With r2SCAN+rVV10, we obtain for the etch step (*Si)(*SiH)2SiF + HCl(g) → (*SiH)2SiClF + *SiH (HCl breaking the Si-Si back bond) on Si(110) surface with each topmost Si atom bonded to one H atom (simulation box with 1.25 nm² in-plane area) a ZPE correction to the activation energy from the adsorbed state of -0.09 eV, a zero-point energy difference, transition state minus isolated reactants of -0.06 eV, a ΔE_ZPE of adsorption into the pre-reaction state of 0.03 eV and a zero-point vibrational energy (ZPVE) contribution to the reaction energy from isolated reactants to product of 0.05 eV.

With r2SCAN+rVV10, we obtain for a shorted capacitor of polar (Pca21) HfO2 (001) between B-ended TiB2(0001) electrodes (8 cation planes thick, AlB2-type TiB2 strained to fit the film, abrupt single-domain model, polarization counted from cubic fluorite) (remark: this method missed its lab check; includes any change in the interface's bonding) an electron barrier change ΔΦn upon polarization switching (away from the electrode minus toward it) of -0.51 eV, a Φn(P away from electrode) − Φn(P toward electrode), scaled to a thick film of -0.43 eV and a λ_eff of -0.035 angstrom.

With PBEsol, we obtain for polar Pca2₁ Hf0.5Zr0.5O2 containing La on 6.25% of cation sites together with compensating O-site vacancies on 1.56% of O sites (ε_biax = -2%, (001) film, one Hf15Zr15La2O63 SQS, monodomain, axes: 1 long, 3 along P (P = 0 in fluorite)) (remark: not checked against measurements) a piezoelectric tensor component e31 of -0.88 C/m2, a piezoelectric tensor component e32 of -1.82 C/m2, a piezoelectric tensor component e15 of -0.04 C/m2 and a piezoelectric tensor component e24 of 0.82 C/m2.

With HSE06, we obtain for P on a lattice site (PTe) in trigonal Te (P3121) (remark: this method missed its lab check) a highest stable charge q of 0.00 e and a minimum stable charge q_min of -1 e.